- MgRh2Si [Fm-3m], (110) surface, 4.2 Å film: LDA (remark: doubtful: it includes the strain energy of another functional's geometry) specific surface energy 1.7 J/m^2
- KMnF3, (100) film, about 9 Å thick, with Cl for the outermost F: PBEsol average distance from each atom to its closest neighbor 2.227 Å, thickness excluding van der Waals radii 9.230 Å, d$_{NN}$ between a substituted site and the rest of the film 2.280 Å
- Rh2O3(II)-type Al$_2$O$_3$, vanadium-on-Al substitution, x_V = 6.25%: r²SCAN M$_{tot}$ per cell 2 μB, largest on-site spin moment 1.600 μB
- SnGe3Se8 [C2]: r²SCAN formation energy -0.3 eV atom⁻¹
- (100)-oriented CuYSb$_2$ surface [P4/nmm, tetragonal], film thickness 4.3 Å: HSE06 (remark: doubtful) E$_{vac}$ − E$_{CBM}$ 4.2 eV
- In$_3$PtPd$_2$U$_3$ [P$\bar{6}$, hexagonal]: r2SCAN+SOC D(E) averaged from about 0.4 eV below to about 0.4 eV above E$_F$ 1.118 states/eV per atom, largest on-site spin moment 2.306 μB, largest single-atom μ$_{orb}$ (magnitude) 1.262 μB
- (110)-oriented InAgAu surface [I4mm, tetragonal], film thickness 7.6 Å: r2SCAN+SOC WF 4.5 eV
- FeCo3Ge [Cmcm], (001) surface, 5.9 Å film: r²SCAN WF 4.7 eV
- Mo4S5Se2Te [Pm]: r2SCAN+D3(BJ) average volume per atom 20 Å^3/atom
- (010)-oriented Mo$_2$TiZrC$_4$ surface [C2/m, monoclinic], film thickness 6.2 Å: LDA D(E) averaged from about 0.2 eV below to about 0.2 eV above E$_F$ 0.551 states/eV per atom
- (010)-oriented AgIrMoW surface [Pmm2, orthorhombic], film thickness 15.7 Å: MACE-MPA-0 (machine-learned potential) specific surface energy 1.9 J/m^2
- (010)-oriented ZnHg$_2$Cd$_2$S$_5$ surface [Cm, monoclinic], film thickness 8.1 Å: HSE06 calculated band-gap energy 2.2 eV